Calculated properties

r2SCAN + T-matrix and Boltzmann transport gives a substitutional Er impurity at the C site in 4H-carborundum (4H structure, Er displaced from the quasi-cubic C site on relaxation, defect charge +2, 1 unpaired spin, no electron-phonon scattering, defect density 1e20 cm^-3, 300 K, BTE-RTA) (remark: this method missed its lab check on dopants that give free carriers; the defect's scattering is probably a little low; leaves out scattering by the defect's spin or reorientation) a phonon frequency at 50% thermal conductivity accumulation of 2.6 THz and a phonon mean-free-path threshold below which 50% of heat conduction occurs of 110 nm. PBEsol predicts that La-substituted AlN in the rocksalt structure (La cation-site fraction 8.33%) (fully relaxed, single Al44La4N48 SQS) (remark: the same calculation in r2SCAN+rVV10 missed its lab check) has an energy above the wurtzite phase of 334.2 meV per formula unit. PBE0-D3(BJ)//ωB97X-D3(BJ) gives the gas-phase dissociation Ca(OH)2 → Ca(OH) + OH (remark: not checked against measurements) a bond dissociation energy at 0 K of 4.43 eV. r2SCAN+rVV10 gives the reaction GeH4(g) → GeH3* + H* (dissociative adsorption; GeH3 goes to the P atom and H to the Ge atom) at the two atoms of one dimer (bare Ge and bare P) on clean Ge(001)-2x1 (cell cross-section 2.56 nm² parallel to the surface) a ZPE(TS) − ZPE(adsorbed state) of -0.03 eV, a ΔE_ZPE of the TS with respect to the separated reactants of -0.01 eV, a zero-point vibrational contribution to ΔE_ads in the pre-reaction state of 0.02 eV and a zero-point energy correction to the reaction energy from the separated reactants to the product of 0.05 eV.